Calculated properties

compound  symmetry  case  theory  result
Ag₃La₂Sc  P4/mmm  -  DFT (PBEsol)  density of states N(E) averaged over approximately EF ± 0.2 eV 1.056 states/eV per atom; Drude ħω_p (rms average over x, y and z) 4.471 eV; basal-plane Drude plasma energy ħω_p 4.958 eV; intraband plasma frequency ωp (E ∥ c) 3.286 eV; direction-averaged resistivity scaling figure of merit (ρ0λ) 11.14 10⁻¹⁶ Ω m²; in-plane ρλ product 9.402 10⁻¹⁶ Ω m²
CaIr₂Ti  P4/mmm  -  MS-PBEl  density of states N(E) averaged over approximately EF ± 0.2 eV 0.385 states/eV per atom
CuNb₂Sb₃  P-4m2  -  r2SCAN+SOC  density of states N(E) averaged over approximately EF ± 0.2 eV 0.541 states/eV per atom
CSi₅  P3m1  +1.6% (0001) biaxial strain  r2SCAN+rVV10  density of states N(E) averaged over approximately EF ± 0.2 eV 0.046 states/eV per atom; strain energy per atom 5.647 meV atom⁻¹; average in-plane normal stress (+ tensile, − compressive) 3.421 GPa
NiSc₂Si₂Zn  Pmm2  -  hybrid DFT (HSE06)  density of states N(E) averaged over approximately EF ± 0.2 eV 0.388 states/eV per atom
Ni₃Sb  Pm-3m  -  hybrid DFT (HSE06)  density of states N(E) averaged over approximately EF ± 0.2 eV 0.660 states/eV per atom; average Fermi velocity 4.066 10⁵ m/s
Ga3InNAs3  Pmm2  -  MS-PBEl  density of states N(E) averaged over approximately EF ± 0.2 eV 0.031 states/eV per atom
AsBaGeRh₂  I4mm  (001)-plane biaxial strain: +3%, cell clamped out of plane  HISS+SOC  density of states N(E) averaged over approximately EF ± 0.2 eV 0.363 states/eV per atom; strain energy per atom 25.62 meV atom⁻¹; average in-plane normal stress (+ tensile, − compressive) 5.835 GPa
Au₂SrZn₂Zr  P-3m1  -  DFT (r2SCAN)  density of states N(E) averaged over approximately EF ± 0.2 eV 0.630 states/eV per atom; Drude ħω_p (rms average over x, y and z) 4.129 eV; basal-plane Drude plasma energy ħω_p 4.794 eV; direction-averaged resistivity scaling figure of merit (ρ0λ) 15.91 10⁻¹⁶ Ω m²; in-plane ρλ product 12.19 10⁻¹⁶ Ω m²
HfSSe₃Ti  P3m1  -  DFT-LDA  density of states N(E) averaged over approximately EF ± 0.2 eV 0.177 states/eV per atom
Al₃PtRhRu  Amm2  -  vdW-DF-cx  density of states N(E) averaged over approximately EF ± 0.2 eV 0.220 states/eV per atom
C₂Hf₂Ti  R-3m  -  DFT (PBEsol)  density of states N(E) averaged over approximately EF ± 0.2 eV 0.412 states/eV per atom; GH 92.72 GPa; Young's modulus E in the Hill approximation 234.8 GPa; C11 383.2 GPa; C12 86.21 GPa; C13 63.27 GPa
Nb3AsN  Pm-3m  -  DFT-LDA  density of states N(E) averaged over approximately EF ± 0.2 eV 0.336 states/eV per atom
TiTaNbIr  F-43m  -  MS1  density of states N(E) averaged over approximately EF ± 0.2 eV 0.749 states/eV per atom; average Fermi velocity 3.711 10⁵ m/s
BaGaSi  P-6m2  lattice parameters set to BaCuSi values  DFT (PBEsol)  density of states N(E) averaged over approximately EF ± 0.2 eV 0.523 states/eV per atom; average Fermi velocity 4.348 10⁵ m/s; Drude ħω_p (rms average over x, y and z) 3.625 eV; basal-plane Drude plasma energy ħω_p 4.123 eV; intraband plasma frequency ωp (E ∥ c) 2.328 eV; direction-averaged resistivity scaling figure of merit (ρ0λ) 19.86 10⁻¹⁶ Ω m²
Al₂BaPt₂  I4/mmm  lattice parameters set to BaPt₂Zn₂ values  AM05  density of states N(E) averaged over approximately EF ± 0.2 eV 0.539 states/eV per atom